Simulation summary

Ca3Al2P4 [C2/c] by r2SCAN meta-GGA → rms displacement along one axis at 298 K (Ca) 0.105 Å, rms displacement along one axis at 298 K (Al) 0.084 Å, rms displacement along one axis at 298 K (P) 0.087 Å
RhMnBaO$_{6}$ [P312, trigonal] by r2SCAN meta-GGA → mean phonon frequency 356 cm-1, Debye temperature of the mean phonon frequency 683 K, widest phonon gap 63 cm-1, zero point energy 66.2 meV/atom, isochoric specific heat at 298 K 0.437 J/(g K)
MgHg2CdSe4 [I-42m] by r2SCAN with spin–orbit coupling (remark: The undoped crystal's own electrons and holes change the coefficient by 10 μV/K or more up to 10¹⁸ per cm³ at 600 K and up to 10¹⁹ at 900 K, and the second set's often at heavier doping and lower temperature too. Those values, of which some even have their sign reversed, hang on the gap, and on giving electrons and holes the same relaxation time. r2SCAN usually makes a gap too narrow. HSE06 gives these bands a gap of 1.03 eV) → undoped conductivity over relaxation time (600 K) 0.013 ×10¹⁸ per Ω m s, undoped conductivity over relaxation time (900 K) 0.16 ×10¹⁸ per Ω m s
orthorhombic lanthanum gallate, 300 K by r2SCAN meta-GGA → frequency below which heat is carried (50%) 60 cm-1, frequency below which heat is carried (90%) 309 cm-1
NbCa$_{5}$N$_{5}$ [Cm, monoclinic] by r2SCAN meta-GGA (remark: signs depend on the cell's orientation) → piezoelectric stress coefficient (e11) 0.54 C/m², piezoelectric stress coefficient (e12) -0.34 C/m², piezoelectric stress coefficient (e13) 0.04 C/m², piezoelectric stress coefficient (e15) -0.10 C/m², piezoelectric stress coefficient (e24) 0.13 C/m², piezoelectric stress coefficient (e26) -0.39 C/m²
NdTeCl [P4/nmm, tetragonal], n-type conduction by HSE06 hybrid DFT → Seebeck coefficient at 600 K (doping 1e+18 per cm³) -462 μV/K, Seebeck coefficient at 600 K (doping 1e+19 per cm³) -267 μV/K, Seebeck coefficient at 600 K (doping 1e+20 per cm³) -102 μV/K
In$_{4}$CdP$_{4}$Se [R3m, rhombohedral] by r2SCAN with spin–orbit coupling (remark: The undoped crystal's own electrons and holes change the coefficient by 10 μV/K or more up to 10¹⁸ per cm³ at 900 K, and the second set's often at heavier doping and lower temperature too. Those values hang on the gap, and on giving electrons and holes the same relaxation time. r2SCAN usually makes a gap too narrow. HSE06 gives these bands a gap of 1.24 eV) → undoped carriers of each sign (600 K) 2.1e+15 per cm³, undoped carriers of each sign (900 K) 7.4e+16 per cm³
Li$_{2}$VO$_{9}$S$_{2}$ [I4cm, tetragonal] by r2SCAN+U (remark: without LO-TO splitting) → highest zone-center phonon frequency 1312 cm-1
MoSrN$_{3}$ [P1, triclinic], 300 K by r2SCAN meta-GGA → frequency below which heat is carried (50%) 62 cm-1, frequency below which heat is carried (90%) 163 cm-1
AlGaZnS$_{4}$ [I$\bar{4}$, tetragonal] by r2SCAN meta-GGA → strongest Raman line 228 cm-1, strongest Raman line percent of area 66, strongest Raman line efficiency 800 ×10⁻⁹ per cm per sr, total Raman efficiency 1200 ×10⁻⁹ per cm per sr, mean electronic permittivity 5.10
IrSnSe [P2$_{1}$/c, monoclinic], 300 K by r2SCAN meta-GGA → frequency below which heat is carried (50%) 52 cm-1, frequency below which heat is carried (90%) 108 cm-1
InScSe$_{2}$ [R3m, rhombohedral], p-type carriers by r2SCAN with spin–orbit coupling (remark: The undoped crystal's own electrons and holes change the coefficient by 10 μV/K or more up to 10¹⁹ per cm³ at 300 K, up to 10¹⁹ at 600 K and up to 10²⁰ at 900 K, and the second set's often at heavier doping and lower temperature too. Those values, of which some even have their sign reversed, hang on the gap, and on giving electrons and holes the same relaxation time. r2SCAN usually makes a gap too narrow. HSE06 gives these bands a gap of 0.36 eV) → Seebeck coefficient at 900 K (doping 1e+18 per cm³) 3 μV/K, Seebeck coefficient at 900 K (doping 1e+19 per cm³) 22 μV/K, Seebeck coefficient at 900 K (doping 1e+20 per cm³) 94 μV/K
potassium hexachlorostannate [P2$_{1}$/c, monoclinic], n-type conduction by HSE06 with spin–orbit coupling → highest power factor over relaxation time (300 K) 3.1 ×10¹⁰ W/(m K² s), highest power factor over relaxation time (600 K) 8.6 ×10¹⁰ W/(m K² s), highest power factor over relaxation time (900 K) 14 ×10¹⁰ W/(m K² s)
Ca$_{6}$GeO$_{8}$ [Fm$\bar{3}$m, cubic] by r2SCAN meta-GGA → rms displacement along one axis at 0 K (Ca) 0.045 Å, rms displacement along one axis at 0 K (Ge) 0.034 Å, rms displacement along one axis at 0 K (O) 0.055 Å
Cd$_{4}$TeSe$_{2}$S [I$\bar{4}$2m, tetragonal] by r2SCAN+rVV10 → highest mode slope 9.3 cm-1/GPa, highest mode Gruneisen parameter 1.83, least Gruneisen parameter of modes from 50 cm-1 -1.4, bulk modulus 53 GPa
InSiSe$_{3}$ [C2/m, monoclinic] by r2SCAN+rVV10 (remark: without LO-TO splitting) → highest zone-center phonon frequency 458 cm-1